Task: estimate the LAK ΔSCF on r2SCAN geometries result for an O atom (neighbours Ga at 1.85 Å (which has 5 O), Ga at 1.89 Å (5 O), Ga at 1.97 Å (4 O); 2.64 Å from the defect) at interstitial H (charge -1; as H on metal; nearest metals Ga at 1.6 Å, Ga at 2.5 Å, Ga at 3.0 Å, Ga at 3.2 Å and Ga at 3.3 Å) in amorphous Ga2O3 (remark: not checked against measurements; a learned potential made the glass; usually not the lowest form at this charge; includes a lasting rearrangement of the glass; without the cell's charged background, about 0.2 eV higher per unit of positive charge).
Answer: core-level O 1s binding-energy shift (relative to its element's mean in the defect-free film) -0.55 eV

Q: What does HSE06 ΔSCF on r2SCAN geometries give for an O atom (neighbours Zn at 1.97 Å (which has 4 O), In at 2.07 Å (5 O), Zn at 2.10 Å (5 O), Zn at 2.41 Å (4 O); 2.37 Å from the defect) at an O vacancy (charge +2; the missing O was bonded to 2 In and 2 Zn; nearest metals Zn at 2.3 Å, Zn at 2.3 Å, In at 2.7 Å, In at 3.0 Å and Zn at 3.0 Å) in amorphous In-Zn oxide (In:Zn = 1:2) (remark: not checked against measurements; a learned potential made the glass; without the cell's charged background, about 0.2 eV higher per unit of positive charge)?
A: The core-level O 1s binding-energy shift (relative to its element's mean in the defect-free film) is 0.25 eV.

Task: estimate the HSE06 ΔSCF on r2SCAN+rVV10 geometries result for an O atom (in C8H24N4O3Ta; bonded to 2 O) of the adsorbed product of the step O-Ta(NMe2)4* + O3 → O-Ta(NMe2)3(NMeCH2-OOOH)* (earlier: Ta(NMe2)5 binds at O-H and loses NMe2 as HNMe2) on silanol-terminated SiO<sub>2</sub> (α-cristobalite, (101) face) with 4.9 single ≡Si–OH sites per nm² (θ = 0.61 nm⁻²) (remark: not checked against measurements; the product may have lower forms; less sure, as electrons probably drifted into a level that the hole pulls down).
Answer: core-level O 1s binding-energy shift (relative to O bonded to 2 O in gaseous O3) -7.32 eV

Q: What does r2SCAN ΔSCF on r2SCAN+rVV10 geometries give for an O atom (in C4H10AlO4; bonded to C and Al; accepting an H bond from O) of the adsorbed product of the step O-AlMe(OiPr)* + O3 → O-Al(OiPr)(OOOMe)* (earlier: AlMe2(OiPr) monomer binds at O-H and loses Me as CH4) on hydroxylated α-Al2O3(0001), with 15.3 bridging OH per nm² (coverage 0.73 per nm²) (remark: not checked against measurements; the product may have lower forms)?
A: The core-level O 1s binding-energy shift (relative to O bonded to C and Al in gaseous AlMe2(OiPr)) is -2.07 eV, the initial-state part of the O 1s shift (relative to O bonded to C and Al in gaseous AlMe2(OiPr)) is -1.20 eV and the final-state (screening) part of the O 1s shift (relative to O bonded to C and Al in gaseous AlMe2(OiPr)) is -0.87 eV.